HSEsol predicts that the (001) surface of LaRh4Sn6 in I-42m (9.6 Å film) has a N(E) within ~0.2 eV of EF of 0.371 states/eV per atom.
SCAN+rVV10 gives a (001) film of SrGe (about 10 Å thick) (remark: doubtful) a N(E) within ~0.2 eV of EF of 0.333 states/eV per atom.